compound & case & method & remark & result \\
\hline
amorphous GaZnO_x (Ga/Zn = 1/5) & O atom (neighbours Ga at 1.88 Å (which has 4 O), Zn at 1.99 Å (4 O), Zn at 2.00 Å (4 O), Zn at 2.08 Å (5 O)), quenched structure 5, no defects & HSE06 ΔSCF on r2SCAN geometries & not checked against measurements; a learned potential made the glass & E$_{B}$(O 1s) − ⟨E$_{B}$(O 1s, defect-free film)⟩ 0.36 eV \\
HfO$_{2}$/SiO$_{2}$ on Si$_{0.5}$Ge$_{0.5}$(001) pseudomorphically strained to Si & O atom (bonded to 2 Si at 1.65 to 1.66 Å with an angle of 160°; 2.8 Å from the defect's centre; 2.4 Å into the amorphous SiO2 from the Si0.5Ge0.5/SiO2 interface at the channel's upper face) at a Si dangling bond (backed by one Ge, one O and one Si) with added OH (charge 0; 0.2 Å into the amorphous SiO2 from the Si0.5Ge0.5/SiO2 interface at the channel's upper face) in a stack & PBEsol ΔSCF on HSE06 geometries & atoms' shifts narrowly missed their lab check; one small model of the interface; the alloy is an ordered stand-in & O 1s core-level shift relative to the same atom in the defect-free structure 0.19 eV; O 1s chemical shift due to initial-state effects, relative to the same atom in the defect-free system 0.25 eV; final-state contribution to the O 1s core-level shift relative to the same atom without the defect -0.06 eV \\
non-crystalline In–Ga–Zn oxide with [In]:[Ga]:[Zn] = 2:3:1 & O atom (neighbours Ga at 1.79 Å (which has 4 O), In at 2.08 Å (5 O), In at 2.11 Å (6 O)), quenched structure 8, no defects & LAK ΔSCF on r2SCAN geometries & not checked against measurements; a learned potential made the glass & E$_{B}$(O 1s) − ⟨E$_{B}$(O 1s, defect-free film)⟩ -0.02 eV \\
monoclinic hafnium dioxide & Li$_{\mathrm{i}}$-Si$_{\mathrm{Hf}}$ complex, charge -1, atom: O with 1 Si at 1.71 Å and 2 Hf at 2.06 to 2.12 Å, 1.7 Å from the defect & r2SCAN ΔSCF & such values missed their lab check & oxygen 1s core-electron binding energy minus its value at the same site in the defect-free lattice 0.38 eV; O 1s XPS chemical shift vs. the mean of all oxygen sites in the defect-free crystal 0.14 eV; initial-state component of the oxygen 1s XPS chemical shift, referenced to the same crystallographic site in the defect-free host 0.18 eV; core-hole screening component of the oxygen 1s XPS chemical shift vs. the same crystallographic site in the defect-free crystal 0.20 eV \\
amorphous InGaO_x (In/Ga = 1/5) & O atom (neighbours Ga at 1.89 Å (which has 5 O), Ga at 1.95 Å (6 O), Ga at 2.02 Å (5 O)), quenched structure 8, no defects & LAK ΔSCF on r2SCAN geometries & not checked against measurements; a learned potential made the glass & E$_{B}$(O 1s) − ⟨E$_{B}$(O 1s, defect-free film)⟩ -0.30 eV \\
α-cristobalite SiO$_{2}$(101) surface with 4.9 single silanol groups per nm² & O atom (in C4H12NO3Si; bonded to H and O; accepting an H bond from O, donating an H bond to O) of the adsorbed product of the step O-SiH2(NHtBu)* + O3 → O-SiH(NHtBu)(OOOH)* (earlier: SiH2(NHtBu)2 binds at O-H and loses NHtBu as tBuNH2), adsorbed at a surface density of 0.61 × 10¹⁴ per cm² & HSE06 ΔSCF on r2SCAN+rVV10 geometries & not checked against measurements; the product may have lower forms; less sure, as electrons probably drifted into a level that the hole pulls down & ΔBE(O 1s) vs. O bonded to O in O$_{3}$(g) -2.17 eV \\
Si(001)-supported HfO$_{2}$/SiO$_{2}$ containing La dopants & O atom (bonded to 2 Si at 1.64 Å with an angle of 142°; 2.1 Å from the defect's centre; at the Si/SiO2 interface at the channel's lower face) at a Si dangling bond (backed by two Si and one O) with added Cl (charge 0; 0.4 Å into the amorphous SiO2 from the Si/SiO2 interface at the channel's lower face) in a stack & r2SCAN ΔSCF on HSE06 geometries & atoms' shifts narrowly missed their lab check; one small model of the interface & O 1s core-level shift relative to the same atom in the defect-free structure 0.06 eV \\
non-crystalline In–Ga–Zn oxide with [In]:[Ga]:[Zn] = 3:1:1 & O atom (neighbours Zn at 1.90 Å (which has 4 O), In at 2.09 Å (3 O), In at 2.19 Å (6 O); 3.41 Å from the defect) at an O vacancy with one H 3.6 Å away (charge -1; as H on metal; the missing O was bonded to 3 In; the metals nearest to the vacant site are Ga at 1.7 Å, In at 1.7 Å, In at 2.3 Å, In at 3.1 Å and In at 3.1 Å) & HSE06 ΔSCF on r2SCAN geometries & not checked against measurements; a learned potential made the glass; it may ionize in a larger cell; metals trap two of the electrons, and in HSE06 such forms are almost never as stable as charge +1; without the cell's charged background, about 0.2 eV higher per unit of positive charge & E$_{B}$(O 1s) − ⟨E$_{B}$(O 1s, defect-free film)⟩ -0.82 eV \\
amorphous SiO2 on amorphous InGaZnO4 (model 2) & O atom (bonded to 1 H at 0.97 Å, 2 In at 2.14 to 2.20 Å and 1 Zn at 2.21 Å; bonded to the added H; 0.6 Å into the amorphous InGaZnO4 from the interface) at a Ga vacancy with added H (charge -2; 1.1 Å into the amorphous InGaZnO4 from the interface) in a stack & r2SCAN ΔSCF on HSE06 geometries & atoms' shifts narrowly missed their lab check; one small model of the interface; includes a wider rearrangement of the stack; atoms move off their sites & O 1s core-level shift relative to the same atom in the defect-free structure 0.89 eV \\
amorphous Ga-Zn oxide (Ga:Zn = 1:1) & O atom (neighbours Zn at 1.94 Å (which has 4 O), Zn at 2.03 Å (4 O), Zn at 2.03 Å (4 O), Zn at 2.06 Å (3 O); 2.98 Å from the defect) at interstitial H (charge -1; as H on metal; nearest metals Zn at 1.7 Å, Zn at 1.8 Å, Zn at 2.3 Å, Zn at 2.4 Å and Zn at 2.7 Å) & LAK ΔSCF on r2SCAN geometries & not checked against measurements; a learned potential made the glass; usually not the lowest form at this charge; includes a lasting rearrangement of the glass; without the cell's charged background, about 0.2 eV higher per unit of positive charge & E$_{B}$(O 1s) − ⟨E$_{B}$(O 1s, defect-free film)⟩ -0.53 eV \\
non-crystalline In–Ga–Zn oxide with [In]:[Ga]:[Zn] = 4:1:1 & O atom (of a hydroxyl; neighbours Zn at 2.07 Å (which has 5 O), In at 2.25 Å (6 O), In at 2.31 Å (6 O); H at 0.969 Å; 0.97 Å from the defect) at interstitial H (charge -1; as a hydroxyl; nearest metals Zn at 2.4 Å, In at 2.5 Å, Zn at 2.7 Å, In at 2.8 Å and In at 3.0 Å) & HSE06 ΔSCF on r2SCAN geometries & a learned potential made the glass; it may ionize in a larger cell; metals trap two of the electrons, and in HSE06 such forms are almost never as stable as charge +1; without the cell's charged background, about 0.2 eV higher per unit of positive charge & E$_{B}$(O 1s) − ⟨E$_{B}$(O 1s, defect-free film)⟩ 1.17 eV \\
all-amorphous ZrO$_{2}$-on-Al$_{2}$O$_{3}$ stack & O atom (bonded to 3 Al at 1.76 to 1.90 Å; 2.8 Å from the defect's centre; 2.7 Å into the amorphous Al2O3 from the interface) at an O vacancy (charge +2; 4.2 Å into the amorphous Al2O3 from the interface) in a stack & PBEsol ΔSCF on HSE06 geometries & atoms' shifts narrowly missed their lab check; one small model of the interface; includes a wider rearrangement of the stack; includes this model's interface dipole & O 1s binding energy shift relative to the average inside the defect-free amorphous ZrO$_{2}$ 1.66 eV; initial-state part of ΔE$_{B}$(O 1s) w.r.t. the mean E$_{B}$ of interior sites in amorphous ZrO$_{2}$ with the defect absent 0.56 eV; total minus initial-state O 1s BE shift, both measured from the mean line inside the amorphous ZrO$_{2}$ with the defect absent 1.10 eV \\
amorphous GaZnO_x (Ga/Zn = 5/1) & O atom (neighbours Ga at 1.87 Å (which has 5 O), Ga at 1.90 Å (3 O), Ga at 1.91 Å (3 O); 2.25 Å from the defect) at an O vacancy with one H 2.8 Å away (charge -1; as H on metal; the missing O was bonded to 3 Ga; the metals nearest to the vacant site are Ga at 1.5 Å, Ga at 1.6 Å, Ga at 2.3 Å, Ga at 2.9 Å and Ga at 3.1 Å) & LAK ΔSCF on r2SCAN geometries & not checked against measurements; a learned potential made the glass; metals trap two of the electrons; without the cell's charged background, about 0.2 eV higher per unit of positive charge & E$_{B}$(O 1s) − ⟨E$_{B}$(O 1s, defect-free film)⟩ -0.68 eV \\
SiO$_{2}$ on (110)-oriented Si$_{0.75}$Ge$_{0.25}$ strained to match the silicon lattice & O atom (bonded to 2 Si at 1.62 to 1.65 Å with an angle of 146°; 3.3 Å from the defect's centre; 0.7 Å into the amorphous SiO2 from the interface) at a Si dangling bond (backed by two Si and one Ge) with added F (charge 0; 0.3 Å into the Si0.75Ge0.25 from the interface) in a stack & r2SCAN ΔSCF on HSE06 geometries & atoms' shifts narrowly missed their lab check; one small model of the interface & O 1s binding energy shift relative to the average inside the defect-free amorphous SiO$_{2}$ -1.02 eV \\
amorphous InZnO_x (In/Zn = 1/2) & O atom (neighbours Zn at 1.99 Å (which has 4 O), Zn at 2.01 Å (4 O), Zn at 2.01 Å (4 O), In at 2.08 Å (4 O); 2.63 Å from the defect) at an O vacancy (charge 0; the missing O was bonded to 2 In and 1 Zn; nearest metals In at 1.6 Å, Zn at 1.6 Å, In at 2.1 Å, Zn at 2.9 Å and Zn at 3.2 Å) & r2SCAN ΔSCF & not checked against measurements; a learned potential made the glass & E$_{B}$(O 1s) − ⟨E$_{B}$(O 1s, defect-free film)⟩ -0.07 eV \\
non-crystalline In–Ga–Zn oxide with [In]:[Ga]:[Zn] = 1:3:6 & O atom (neighbours Zn at 1.98 Å (which has 4 O), Zn at 1.99 Å (4 O), Zn at 2.01 Å (4 O), In at 2.18 Å (3 O); 1.54 Å from the defect) at an O vacancy (charge 0; the missing O was bonded to 1 In, 1 Ga and 2 Zn; nearest metals In at 1.6 Å, Ga at 1.9 Å, Zn at 2.1 Å, Zn at 2.1 Å and Zn at 3.5 Å) & r2SCAN ΔSCF & not checked against measurements; a learned potential made the glass & E$_{B}$(O 1s) − ⟨E$_{B}$(O 1s, defect-free film)⟩ -0.03 eV \\
all-amorphous Al$_{2}$O$_{3}$-on-InGaZn$_{4}$O$_{7}$ stack & O atom (bonded to 3 Al at 1.73 to 1.82 Å; 3.3 Å from the defect's centre; 4.1 Å into the amorphous Al2O3 from the interface) at an O vacancy with 2 N in place of 2 O beside it (charge +5; spin moment 1 μB; 0.9 Å into the amorphous Al2O3 from the interface) in a stack & r2SCAN ΔSCF on HSE06 geometries & atoms' shifts narrowly missed their lab check; one small model of the interface; the mean of any spin-split line; includes a wider rearrangement of the stack; atoms move off their sites & O 1s binding energy shift relative to the average inside the defect-free amorphous Al$_{2}$O$_{3}$ 1.61 eV \\
bixbyite indium sesquioxide & O$_{\mathrm{i}}$-Mo$_{\mathrm{In}}$ complex, charge +1, on the In site with 6 O at 2.13 to 2.23 Å, atom: O with 1 Mo at 1.92 Å and 3 In at 2.27 to 2.38 Å, 1.9 Å from the defect & HSE06 ΔSCF on r2SCAN geometries & such values missed their lab check & O 1s XPS chemical shift relative to the defect-free host 0.94 eV \\
rutile titania & Sc$_{\mathrm{Ti}}$ defect, charge -1, atom: O with 2 Ti at 1.90 to 1.91 Å and 1 Sc at 2.07 Å, 2.1 Å from the defect & HSE06 ΔSCF on r2SCAN geometries & such values missed their lab check & O 1s XPS chemical shift relative to the defect-free host -0.16 eV \\
non-crystalline In–Ga–Zn oxide with [In]:[Ga]:[Zn] = 1:4:1 & O atom (neighbours Ga at 1.81 Å (which has 4 O), Zn at 1.99 Å (4 O), In at 2.26 Å (5 O); 2.53 Å from the defect) at an O vacancy holding two H (charge 0; as two H on metals; the missing O was bonded to 1 In, 1 Ga and 1 Zn; nearest metals Zn at 2.1 Å, Ga at 2.2 Å, In at 2.6 Å, Ga at 2.8 Å and Zn at 3.1 Å) & HSE06 ΔSCF on r2SCAN geometries & not checked against measurements; a learned potential made the glass & E$_{B}$(O 1s) − ⟨E$_{B}$(O 1s, defect-free film)⟩ -0.76 eV \\
all-amorphous Al$_{2}$O$_{3}$-on-In$_{3}$GaZn$_{2}$O$_{8}$ stack & O atom (bonded to 2 Zn at 1.92 to 2.20 Å and 2 In at 2.19 Å; 2.5 Å from the defect's centre; 3.2 Å into the amorphous In3GaZn2O8 from the interface) at an O vacancy (charge +2; 5.2 Å into the amorphous In3GaZn2O8 from the interface) in a stack & PBEsol ΔSCF on HSE06 geometries & atoms' shifts narrowly missed their lab check; one small model of the interface; includes a wider rearrangement of the stack & O 1s binding energy shift relative to the average inside the defect-free amorphous In$_{3}$GaZn$_{2}$O$_{8}$ 0.46 eV; initial-state part of ΔE$_{B}$(O 1s) w.r.t. the mean E$_{B}$ of interior sites in amorphous In$_{3}$GaZn$_{2}$O$_{8}$ with the defect absent 0.58 eV; total minus initial-state O 1s BE shift, both measured from the mean line inside the amorphous In$_{3}$GaZn$_{2}$O$_{8}$ with the defect absent -0.12 eV \\
monoclinic HfO$_{2}$(001) film on an amorphous SiO$_{2}$ substrate & O atom (bonded to 2 Si at 1.62 to 1.66 Å with an angle of 118°; 5.2 Å from the defect's centre; 1.2 Å into the amorphous SiO2 from the interface) at an O vacancy (charge -1; spin moment 1 μB; 2.5 Å into the monoclinic HfO2 from the interface) in a stack & HSE06 ΔSCF & atoms' shifts narrowly missed their lab check; one small model of the interface; the mean of any spin-split line; includes this model's interface dipole & ΔBE of O 1s (reference: mean line inside monoclinic HfO$_{2}$, defect absent) 1.02 eV \\
atomistic model 4 of SiO$_{2}$ on the (001) surface of silicon & O atom (bonded to 2 Si at 1.61 to 1.62 Å with an angle of 138°; 2.0 Å from the defect's centre; 3.5 Å into the amorphous SiO2 from the interface) at a Si dangling bond (backed by three O) with added F (charge 0; 2.6 Å into the amorphous SiO2 from the interface) in a stack & PBEsol ΔSCF on HSE06 geometries & atoms' shifts narrowly missed their lab check; one small model of the interface & O 1s binding energy shift relative to the average inside the defect-free amorphous SiO$_{2}$ -0.06 eV; initial-state part of ΔE$_{B}$(O 1s) w.r.t. the mean E$_{B}$ of interior sites in amorphous SiO$_{2}$ with the defect absent 0.03 eV; total minus initial-state O 1s BE shift, both measured from the mean line inside the amorphous SiO$_{2}$ with the defect absent -0.09 eV \\
clean Si-Co-Si trilayer-terminated CoSi$_{2}$(111) & O atom (in O3Ru; bonded to Ru, and to Si of the surface; O-Ru 2.10 Å, O-surface Si 1.58 Å) of reacted RuO4 (split into O3Ru (on Co and Si) and O (on Co and Si)), adsorbed at a surface density of 0.91 × 10¹⁴ per cm² & r2SCAN ΔSCF on r2SCAN+rVV10 geometries & not checked against measurements; other products may be lower & ΔBE(O 1s) vs. O bonded to Ru in RuO$_{4}$(g) (adsorbate-free surface work function Φ added) -5.14 eV; O 1s BE shift, initial-state part (adsorbate-free surface WF added, reference: O bonded to Ru in gas-phase RuO$_{4}$) -2.87 eV; electronic relaxation part of the work-function-corrected oxygen 1s XPS shift vs. O attached to Ru in RuO$_{4}$ vapour (Φ of the adsorbate-free surface added) -2.27 eV \\